Calculations on the etch step (*Si)(*SiH)2SiH + HBr(g) → (*Si)(*SiH)SiHBr + *SiH2 (HBr breaking the Si-Si chain bond) on Si(110) with a monolayer of H (one on each outermost Si atom) (computational cell spanning 1.25 nm² in the surface plane) with r²SCAN+rVV10 yield a zero-point energy term ΔZPE in the reaction barrier from the adsorbed state of -0.02 eV, a zero-point vibrational energy (ZPVE) contribution to the transition state energy relative to isolated reactants of 0.00 eV, a ZPE correction to the reactant adsorption energy of 0.02 eV and a vibrational zero-point correction to the product energy with respect to the infinitely separated reactants of 0.08 eV.